First-principles data

Formula, Symmetry, Case, Theory, Remark, d(Ta–C) of the most stretched bond at shear strain γ = 10.5% [Å], d(Ta–C) of the most stretched bond at shear strain γ = 14% [Å], d(Ta–C) of the most stretched bond at shear strain γ = 17.5% [Å], d(Ta–C) of the most stretched bond at shear strain γ = 19.8% [Å], d(Ta–C) of the most stretched bond at shear strain γ = 21% [Å], d(Ta–C) of the most stretched bond at shear strain γ = 22.8% [Å]
TaC, Fm-3m, "in shear on (110) along [1-10], other stresses relaxed", DFT (r2SCAN), past the first instability in r2SCAN, 2.371, 2.428, 2.489, 2.529, 2.552, 2.585